{"formula": "RuNiAl₂", "sg": "P4/mmm", "case": "-3% biaxial strain in (001), no Poisson relaxation", "xc": "PBEsol", "mean distance to the nearest neighbour [Å]": 2.477, "shortest distance from Ru to its first shell of neighbours [Å]": 2.497, "longest distance from Ru to its first shell of neighbours [Å]": 2.882}
{"formula": "ordered Hg₀.₂₅Cd₀.₇₅S₀.₇₅Se₀.₂₅", "sg": "P3m1", "xc": "optB88-vdW", "remark": "doubtful: the gap is so narrow that the bands may be inverted", "mean electron mass [m_e]": 0.04}
{"formula": "ordered SrHf₀.₅Ti₀.₅O₃", "sg": "Amm2", "xc": "PBEsol", "lattice constant a [Å]": 7.920, "lattice constant b [Å]": 5.695, "lattice constant c [Å]": 5.738, "density [g/cm³]": 6.385, "mean distance to the nearest neighbour [Å]": 2.072, "shortest distance from Ti to its first shell of neighbours [Å]": 1.862}
{"formula": "Cd₃SiO₅", "sg": "P4/nmm", "case": "+1% biaxial strain in (001), no Poisson relaxation", "xc": "MACE-MPA-0+D3(BJ) (machine-learned potential)", "energy relative to the unstrained cell [meV/atom]": 2.104, "mean in-plane stress, positive in tension [GPa]": 2.502}
{"formula": "Ba₂SrSi₆", "sg": "P3̄m1", "case": "biaxial ε∥ = -0.75%, (101̄0) plane", "xc": "PBEsol", "lattice constant c [Å]": 15.32, "density [g/cm³]": 4.118, "mean distance to the nearest neighbour [Å]": 2.674, "shortest distance from Sr to its first shell of neighbours [Å]": 3.134, "longest distance from Sr to its first shell of neighbours [Å]": 3.141, "strain normal to the (10-10) plane [%]": 0.514}
{"formula": "FePt₂Ni₃", "sg": "P4/mmm", "xc": "PBEsol", "theoretical band gap [eV]": 0.00}
{"formula": "Ge₃SeTe₂", "sg": "C2/m", "xc": "PET-OMat-S (machine-learned potential)", "remark": "without LO-TO splitting", "top optical phonon [cm-1]": 158}
{"formula": "NbSSe", "case": "sheet, +3% biaxial strain in its plane", "xc": "PW91", "remark": "doubtful", "work function [eV]": 5.97}